FrCsAgGaF6 (space group F-43m)
functional: LDA
remark: doubtful: it includes the strain energy of another functional's geometry
energy of mixing ΔE_mix (reference states: Fr2AgGaF6 and Cs2AgGaF6, both in space group Fm-3m): 0.796 meV/atom